DFT results

Sc$_2$Zn$_3$Ga$_3$ (space group Pmmm) / DFT (r2SCAN) / compression modulus 89 GPa